## monoclinic YScTaNbO8 [P2, #3]
DFT (PBE) results
energy of mixing from YScTa2O8 and YScNb2O8 in the P2 structure: 1.027 meV/atom